Computed values

Task: estimate the HSE result for monoclinic Li5AlS4 (P2_1/m).
Answer: heat of formation -1.44 eV/atom

Q: What does r2SCAN+U give for perovskite DyCrO3?
A: The heat of formation is -3.26 eV/atom.

Task: estimate the r2SCAN+D4 result for monoclinic TiGeTe6 (C2/m).
Answer: heat of formation -0.34 eV/atom

Q: What does r2SCAN+rVV10 give for BeCdSi2As4 (I-4)?
A: The heat of formation is -0.20 eV/atom.

Q: What does r²SCAN give for tetragonal RaPbW2O8 (I-4)?
A: The heat of formation is -2.44 eV/atom.

Q: What does r²SCAN give for hexagonal KLuZn2Ge2 (P-6m2)?
A: The heat of formation is -0.37 eV/atom.

Q: What does r2SCAN+rVV10 give for monoclinic RbInAl2Te5 (Cm)?
A: The heat of formation is -0.65 eV/atom.

Q: What does r2SCAN+rVV10 give for tetragonal Rb2Cu2TiS4 (P4_2/mcm)?
A: The heat of formation is -1.25 eV/atom.

Task: estimate the r²SCAN result for rhombohedral SrTeO3 (R3c).
Answer: heat of formation -2.02 eV/atom

Q: What does r²SCAN give for tetragonal SrPd3Sb (P4mm)?
A: The heat of formation is -0.68 eV/atom.

Q: What does r²SCAN give for LaBN (Cmcm)?
A: The heat of formation is -1.22 eV/atom.

Task: estimate the r²SCAN result for TaGa3 (I4/mmm).
Answer: heat of formation -0.20 eV/atom

Q: What does HSE give for orthorhombic HgZn2S3 (Cmc2_1)?
A: The heat of formation is -0.72 eV/atom.

Task: estimate the r²SCAN result for Sr2GeO4 (P21/c).
Answer: heat of formation -2.75 eV/atom

Q: What does r2SCAN+rVV10 give for Li3Pt2BC (P-6m2)?
A: The heat of formation is -0.53 eV/atom.

Task: estimate the r2SCAN+rVV10 result for LuAl2 (P6/mmm).
Answer: heat of formation -0.51 eV/atom

Task: estimate the r²SCAN result for monoclinic Na2TlLuO4 (P2/c).
Answer: heat of formation -2.11 eV/atom

Task: estimate the r²SCAN result for MgPd4Ga3 (Im-3m).
Answer: heat of formation -0.65 eV/atom

Task: estimate the r2SCAN+rVV10 result for orthorhombic RbAuTe (Pmma).
Answer: heat of formation -0.74 eV/atom

Q: What does r²SCAN give for cubic AgPbF (F-43m)?
A: The heat of formation is -0.67 eV/atom.

Q: What does r2SCAN+D4 give for LiWSbO6 (Pbcn)?
A: The heat of formation is -2.04 eV/atom.

Q: What does GGA-PBEsol give for Cu2Be3P (R-3m)?
A: The heat of formation is 0.09 eV/atom.

Task: estimate the rev-vdW-DF2 result for tetragonal AcBiTe (P4/nmm).
Answer: heat of formation -1.25 eV/atom

Task: estimate the r2SCAN+rVV10 result for tetragonal NaTlAl2Te4 (I422).
Answer: heat of formation -0.68 eV/atom

Task: estimate the r²SCAN result for tetragonal GaSb2O6 (P4_2/mnm).
Answer: heat of formation -1.58 eV/atom

Q: What does r²SCAN give for Be2BrF3 (Ima2)?
A: The heat of formation is -2.90 eV/atom.

Q: What does r2SCAN+rVV10 give for orthorhombic Li2Sr3Ge3 (Cmcm)?
A: The heat of formation is -0.57 eV/atom.

Q: What does HSE give for K2NaSb (Cmcm)?
A: The heat of formation is -0.46 eV/atom.

Task: estimate the r²SCAN result for hexagonal ZrCo3B2 (P6/mmm).
Answer: heat of formation -0.47 eV/atom

Task: estimate the r²SCAN result for triclinic Fe3Al2Ge3 (P-1).
Answer: heat of formation -0.03 eV/atom

Task: estimate the r²SCAN result for LiAgHgI4 (P222).
Answer: heat of formation -0.64 eV/atom

Q: What does r²SCAN give for rhombohedral Pd2Cu3Zn4In (R3m)?
A: The heat of formation is -0.25 eV/atom.